DFT results

orthorhombic ordered Ga0.8Al0.2As (Imm2, orthorhombic) by DFT-PBEsol => unit cell dimension a 4.010 Å, b lattice parameter 20.04 Å, c 5.664 Å
Mn2AlB2 MAB phase, Co at the Mn position (Co_Mn), 1 in 10 by DFT-PBEsol => unit cell dimension a 2.879 Å, b lattice parameter 11.00 Å, c 2.790 Å, mean dopant–neighbour distance over the 6 closest atoms 2.131 Å, relative variation of the volume per atom 0.117 %